Q: What does DFT (PBEsol) give for InTlNSb in P3m1, #156?
A: The calculated bandgap energy is 0.0 eV.

Task: estimate the DFT (PBEsol) result for NaCoCl₃ in Cmcm, #63 (+0.8% (001) biaxial strain).
Answer: a 3.586 angstrom, length of lattice vector b 12.14 angstrom, unit cell dimension c 8.896 angstrom, calculated density 3.229 g/cm³, nearest-neighbor distance averaged over all atoms 2.482 angstrom and shortest Na–neighbor distance in the first coordination shell 2.803 angstrom

Q: What does Stillinger-Weber (force field) give for Cd₃HgSTe₃ in Ima2, #46?
A: The volume is 31 Å3/atom.

Task: estimate the r2SCAN meta-GGA result for Mg4CdTe5 in R3m.
Answer: electron band mass 0.18 mₑ

Q: What does r2SCAN meta-GGA give for Hf2GeSiTe8 in Pmmm?
A: The calculated density is 6.550 g/cm³, the nearest-neighbor distance averaged over all atoms is 2.791 angstrom, the a is 4.144 angstrom, the length of lattice vector b is 9.505 angstrom, the unit cell dimension c is 9.518 angstrom and the average nearest-neighbor distance at the 6-coordinate Hf site is 2.833 angstrom.

Q: What does DFT-LDA give for θ-CuGa₂ (+1.5% (001) biaxial strain) (remark: without LO-TO splitting)?
A: The ω_max(Γ) is 252 1/cm.

Task: estimate the GFN1-xTB (tight binding) result for Ge₅Si in Imm2, #44 (+0.5% (001) biaxial strain) (remark: doubtful: the gap is so narrow that the bands may be inverted).
Answer: electron band mass 0.31 mₑ

Q: What does DFT (PBE) give for In₂Al₅As₅Sb₂ in R3m, #160 (+1% (0001) biaxial strain)?
A: The volume is 27 Å3/atom.

Q: What does GFN1-xTB (tight binding) give for Ga5NP3As in Imm2?
A: The wavenumber of the lowest-lying optical phonon at the Brillouin zone centre (negative if imaginary) is 58.03 1/cm.

Task: estimate the PW91 result for In₄Ga₃P₅As₂ in R3m, #160 (remark: doubtful: the gap is so narrow that the bands may be inverted).
Answer: electron band mass 0.02 mₑ

Q: What does LAK give for ZrSe2 in P42/nmc (remark: doubtful: it includes the strain energy of another functional's geometry)?
A: The relative energy E_rel (reference: P21/c structure) is 174.8 meV per atom.

Task: estimate the SevenNet-0+D3(BJ) (machine-learned potential) result for Bi4O4Cl3Br in Amm2.
Answer: Voigt–Reuss–Hill shear modulus 25.10 GPa, E_Hill 63.97 GPa, polycrystalline Poisson's ratio ν (Hill average) 0.274, polycrystalline longitudinal elastic wave velocity vl 3.204 km/s, aggregate shear-wave velocity VS 1.787 km/s and elastic Debye temperature θD 221.5 K

Q: What does DFT (PBEsol) give for KScRu₂O₆ in P4/mmm, #123?
A: The calculated density is 5.600 g/cm³, the nearest-neighbor distance averaged over all atoms is 2.059 angstrom, the a is 3.908 angstrom, the unit cell dimension c is 7.421 angstrom and the average nearest-neighbor distance at the 12-coordinate Sc site is 2.560 angstrom.

Q: What does MACE-MPA-0 (machine-learned potential) give for Na₂CdSnTe₄ in I4̄2m, #121?
A: The formation energy per atom is -0.5 eV atom⁻¹.

Q: What does DFT (PBE) give for zinc-blende GaN?
A: The ΔE relative to the WZ phase is 5.19 meV per atom.

Task: estimate the DFT-LDA result for SnZn4SeTe4 in Cm (remark: doubtful).
Answer: formation energy per atom -0.2 eV atom⁻¹